DFT results

With r²SCAN, we obtain for Ga at the Sn position (GaSn) in zinc-blende Si0.5Sn0.5 (on 1 of 16 sublattice sites) a lattice parameter a of 5.985 angstrom, an average bond length at the dopant site (4 nearest neighbors) of 2.441 angstrom and a change in cell volume per atom of -1.482 %.
Calculations on Ag2SnSe2Te(010) [Cmc2_1, orthorhombic] (film 11.3 angstroms in thickness) with HISS yield a theoretical energy band gap of 1.74 eV.
Calculations on LaRu2NiGa4(10-10) [R-3m, rhombohedral] (film 4.8 angstroms in thickness) with HSE (remark: doubtful: it includes the strain energy of another functional's geometry) yield a γ_surf of 1.46 J m-2.
With r²SCAN, we obtain for Zn substituting for Si in Sc4SiAsS2 [P2/m] (1 in 4) a DOS near EF (about ±0.4 eV) of 0.331 states/eV per atom.
Calculations on PdSn(10-10) [P6_3/mmc, hexagonal] (film 3.5 angstroms in thickness) with HSE yield a theoretical energy band gap of 0.00 eV. Experiment gives bulk PdSn (B31, Pnma) a band gap of 0 eV (a metal, no gap).
With SevenNet-0 (machine-learned potential), we obtain for a neutral Hg vacancy defect (VHg) in Cd2HgZnS4 [P1, triclinic] (supercell size: 32 atoms, reference: pure elements) a formation energy E_f of 2.13 eV.
With r2SCAN+D3(BJ)-ATM+SOC, we obtain for the (100) surface of Y2Sb [I4/mmm] (8.7 Å film) (remark: doubtful: it includes the strain energy of another functional's geometry) a γ_surf of 1.12 J m-2.
With HSE, we obtain for the (100) surface of BaMgAgGe2 [I-4m2] (4.5 Å film) a work function Φ of 2.79 eV.
Calculations on neutral antisite Al on the P sublattice (AlP) (next to 4 Al) in GaAl5N4P2 [P3m1, trigonal] (supercell size: 36 atoms, reference: pure elements) with LDA (remark: doubtful: it includes the strain energy of another functional's geometry) yield a formation energy E_f of 2.29 eV.
Calculations on neutral antisite Ti on the W sublattice (TiW) in Zr3TiWSi3 [P-6c2, hexagonal] (periodic cell with 32 atoms) with OFR2 yield a DOS near EF (about ±0.4 eV) of 0.576 states/eV per atom.
With BLYP, we obtain for BaAgF6 [R-3m, rhombohedral] a theoretical energy band gap of 0.00 eV.
Calculations on MnAuZn2(100) [I-4m2, tetragonal] (film 6.0 angstroms in thickness) with r²SCAN yield a γ_surf of 1.24 J m-2.
With r²SCAN, we obtain for Y5PdIn4(101) [P4/mmm, tetragonal] (film 13.8 angstroms in thickness) a work function Φ of 3.64 eV.
Calculations on Hf at the Pb position (HfPb) in rock-salt PbSe [Fm-3m, cubic] (6.25% Hf doping) with r2SCAN-L (remark: doubtful: the moment doesn't fit the electron count, so bands are partly filled on this k-mesh) yield a total spin magnetic moment of the cell of 1 μ_B and a maximum local spin moment of 0.131 μ_B.
With HSE06+D3(BJ), we obtain for Ag2Au2AsP3O8 [Pm, monoclinic] (remark: doubtful: it includes the strain energy of another functional's geometry) a formation enthalpy of -0.98 eV atom⁻¹.
With GGA-PBEsol, we obtain for Ti at the Hf position (Ti_Hf) in HfTaV2Ge2 [P4mm, tetragonal] (on 1 of 4 sublattice sites) a DOS near EF (about ±0.4 eV) of 0.496 states/eV per atom.